Q: What does WC give for trigonal LuYLa₂O₆ [P3m1]?
A: The calculated direct band gap is 3.438 eV.

Task: estimate the r²SCAN result for trigonal ordered Sn₀.₂₅Si₀.₇₅O₂ [P3m1].
Answer: calculated direct band gap 3.807 eV

Q: What does GGA-PBE give for Na3H6AsO7 [R3]?
A: The calculated direct band gap is 4.002 eV.

Task: estimate the HSE06@PBE result for monoclinic AlAgSSe [Cc] (+1.5% biaxial strain in the (010) plane, other dimensions held).
Answer: calculated direct band gap 2.426 eV